According to HSE06 on r2SCAN geometries, interstitial Na at the Si core of the 90° Shockley partial in SiC (F-43m) (Burgers vector 1/6⟨112⟩, line along ⟨110⟩, glide plane (111), core structure: glide set, with the double-period reconstruction, one defect per 12.3 Å of line) (remark: the same calculation in r2SCAN missed its lab check in Si) has a defect–dislocation binding energy for q = +1, positive for attraction of 3.17 eV.
According to HSE06 on r2SCAN geometries, interstitial Pt in the core of the full 60° dislocation of Si (Fd-3m, No. 227) (Burgers vector 1/2⟨110⟩, line along ⟨110⟩, glide plane (111), core structure: glide set, with a 5/7 ring and its core atoms paired along the line, one defect per 15.4 Å of line) (remark: the same calculation in r2SCAN missed its lab check) has a dislocation binding energy for a Fermi level 0.23 eV above the valence band maximum, positive if attractive of 1.42 eV and a dislocation binding energy for a Fermi level 0.73 eV above the valence band maximum, positive if attractive of 1.42 eV.
At the HSE06 on r2SCAN geometries level, Sb on As's site at the Ga core of the Lomer edge dislocation in GaAs (F-43m) (Burgers vector 1/2⟨110⟩, line along ⟨110⟩, glide plane (001), core structure: 5/7 ring, one defect per 16.0 Å of line) (remark: the same calculation in r2SCAN missed its lab check in Si; the crystal between the cell's cores is strongly sheared) shows a dislocation binding energy for a Fermi level 0.28 eV above the valence band maximum, positive if attractive of 0.75 eV and a dislocation binding energy for a Fermi level 0.69 eV above the valence band maximum, positive if attractive of 0.75 eV.
At the r2SCAN meta-GGA level, substitutional Si on the In site at the P core of the Lomer edge dislocation in InP (F-43m, No. 216) (Burgers vector 1/2⟨110⟩, line along ⟨110⟩, glide plane (001), core structure: 5/7 ring, one defect per 16.7 Å of line) (remark: this method missed its lab check in Si; includes the potential of a charged line, which depends on the cell; the crystal between the cell's cores is strongly sheared) shows a defect–dislocation binding energy for q = +1, positive for attraction of 0.82 eV.